r²SCAN run on trigonal Cs₂PdF₆ (cesium palladium fluoride) (P3̄m1), under an applied pressure of 10 GPa finished: static dielectric constant = 4.7
GGA-PBEsol run on fluorite-type LuH2 (Fm-3m) finished: lowest optical phonon at the zone centre (negative if imaginary) = 996.6 cm⁻¹, electron-phonon coupling constant λ = 0.264, electrons' mean free path at 300 K = 12.02 nm
PBEsol+U run on monoclinic PbTa₂O₆ (lead tantalum oxide) (C2/m) finished: hole mass (harmonic mean over directions) = 0.695 m_e
HSE run on tetragonal ScMn₂Si₂ (scandium manganese silicide) (I4/mmm) (remark: doubtful) finished: formation energy = -0.43 eV per atom